DFT results

At the r2SCAN level, MoP (P-6m2, No. 187) (WC prototype, [0001] tensile loading, all other stresses zero) shows a transverse strain (perpendicular to the load and to [2-1-10], at 1% tensile strain) of -0.3 %, a transverse strain (perpendicular to the load and to [2-1-10], at 2.5% tensile strain) of -0.7 %, a transverse strain (perpendicular to the load and to [2-1-10], at 5% tensile strain) of -1.4 %, a transverse strain (perpendicular to the load and to [2-1-10], at 7.5% tensile strain) of -2.1 %, a transverse strain (perpendicular to the load and to [2-1-10], at 10% tensile strain) of -3.0 % and a transverse strain (perpendicular to the load and to [2-1-10], at 12.5% tensile strain) of -4.0 %. According to r2SCAN, AlAs (F-43m, No. 216) (stretched along [210], otherwise unconstrained) has a transverse strain (along [001], at 1% tensile strain) of -0.4 %, a transverse strain (along [001], at 2.5% tensile strain) of -1.0 %, a transverse strain (along [001], at 5% tensile strain) of -2.0 %, a transverse strain (along [001], at 7.5% tensile strain) of -3.2 %, a transverse strain (along [001], at 10% tensile strain) of -4.3 % and a transverse strain (along [001], at 12.5% tensile strain) of -5.6 %. At the r2SCAN level, BeO (P63mc) (wurtzite structure, in tension along [10-10], other stresses relaxed) shows a transverse strain (along [-12-10], at 1% tensile strain) of -0.2 %, a transverse strain (along [-12-10], at 2.5% tensile strain) of -0.5 %, a transverse strain (along [-12-10], at 5% tensile strain) of -0.9 %, a transverse strain (along [-12-10], at 7.5% tensile strain) of -1.2 %, a transverse strain (along [-12-10], at 10% tensile strain) of -1.5 % and a transverse strain (along [-12-10], at 12.5% tensile strain) of -1.6 %. According to r2SCAN, TaAl3 (I4/mmm, No. 139) (TiAl3-type (D022) structure, pulled in tension along [100] under a constant hydrostatic pressure of 8 GPa, other stresses allowed to relax, with stress and strain zeroed at the pressurized state) (remark: past the first instability in r2SCAN) has a transverse strain (perpendicular to the load and to [010], at 13.8% tensile strain) of -0.1 %, a transverse strain (perpendicular to the load and to [010], at 14.5% tensile strain) of 0.1 %, a transverse strain (perpendicular to the load and to [010], at 15% tensile strain) of 0.3 %, a transverse strain (perpendicular to the load and to [010], at 15.3% tensile strain) of 0.5 %, a transverse strain (perpendicular to the load and to [010], at 15.6% tensile strain) of 0.7 % and a transverse strain (perpendicular to the load and to [010], at 16.2% tensile strain) of 6.2 %. According to r2SCAN, SnO2 (P4_2/mnm, No. 136) (rutile structure, uniaxial tensile stress along [100]) (remark: past the first instability in r2SCAN) has a transverse strain (along [010], at 25% tensile strain) of -11.0 %, a transverse strain (along [010], at 27.5% tensile strain) of -11.6 %, a transverse strain (along [010], at 30% tensile strain) of -12.1 %, a transverse strain (along [010], at 32.5% tensile strain) of -12.5 % and a transverse strain (along [010], at 35% tensile strain) of -12.8 %. According to r2SCAN, Ti2AlC (P6_3/mmc, No. 194) (MAX phase, uniaxial tension along [2-1-10], all other stress components relaxed) has a transverse strain (along [0001], at 15% tensile strain) of -2.6 %, a transverse strain (along [0001], at 17.5% tensile strain) of -3.0 %, a transverse strain (along [0001], at 20% tensile strain) of -3.4 %, a transverse strain (along [0001], at 21.2% tensile strain) of -3.7 % and a transverse strain (along [0001], at 22.5% tensile strain) of -3.9 %. At the r2SCAN level, NbC (Fm-3m, No. 225) (stretched along [110], otherwise unconstrained) (remark: past the first instability in r2SCAN) shows a transverse strain (along [001], at 40% tensile strain) of -5.7 %, a transverse strain (along [001], at 42.5% tensile strain) of -5.9 % and a transverse strain (along [001], at 45% tensile strain) of -6.0 %. According to PBEsol, Co (P6_3/mmc, No. 194) (uniaxial tension along [0001] superimposed on a constant hydrostatic pressure of 8 GPa, other stress components relaxed, stress and strain relative to the hydrostatic state) has a transverse strain (along [2-1-10], at 1% tensile strain) of -0.2 %, a transverse strain (along [2-1-10], at 2.5% tensile strain) of -0.5 %, a transverse strain (along [2-1-10], at 5% tensile strain) of -1.0 %, a transverse strain (along [2-1-10], at 7.5% tensile strain) of -1.4 % and a transverse strain (along [2-1-10], at 10% tensile strain) of -1.7 %. At the r2SCAN level, Ru (Fm-3m, No. 225) (uniaxial tension along [111] superimposed on a constant hydrostatic pressure of 4 GPa, other stress components relaxed, stress and strain relative to the hydrostatic state) (remark: past the first instability in r2SCAN) shows a transverse strain (perpendicular to the load and to [1-10], at 20% tensile strain) of -2.7 %, a transverse strain (perpendicular to the load and to [1-10], at 22.5% tensile strain) of -3.0 % and a transverse strain (perpendicular to the load and to [1-10], at 25% tensile strain) of -3.4 %. At the r2SCAN level, an ordered alloy with P on 1 of 16 Cu sites in Cu (Fm-3m) (neutral Cu15P cell of symmetry Im-3m, in tension along [110], other stresses relaxed) shows a transverse strain (perpendicular to the load and to [001], at 1% tensile strain) of 0.2 %, a transverse strain (perpendicular to the load and to [001], at 2.5% tensile strain) of 0.4 %, a transverse strain (perpendicular to the load and to [001], at 5% tensile strain) of 1.0 %, a transverse strain (perpendicular to the load and to [001], at 6.2% tensile strain) of 1.3 %, a transverse strain (perpendicular to the load and to [001], at 7.5% tensile strain) of 1.8 % and a transverse strain (perpendicular to the load and to [001], at 8.8% tensile strain) of 2.3 %. According to r2SCAN, an ordered alloy with silicon at a site fraction x = 1/8 on the titanium sublattice of TiN (Fm-3m, No. 225) (neutral Ti7SiN8 cell of symmetry Fm-3m, in tension along [100], other stresses relaxed) (remark: past the peak, where the crystal may have given way) has a transverse strain (along [010], at 14.1% tensile strain) of -2.3 %. At the r2SCAN level, Ti5Si3 (P6_3/mcm, No. 193) (Mn5Si3 prototype, [10-10] tensile loading, all other stresses zero) shows a transverse strain (along [-12-10], at 1% tensile strain) of -0.4 %, a transverse strain (along [-12-10], at 2.5% tensile strain) of -0.9 %, a transverse strain (along [-12-10], at 5% tensile strain) of -1.6 %, a transverse strain (along [-12-10], at 7.5% tensile strain) of -2.3 %, a transverse strain (along [-12-10], at 10% tensile strain) of -2.9 % and a transverse strain (along [-12-10], at 12.5% tensile strain) of -3.5 %.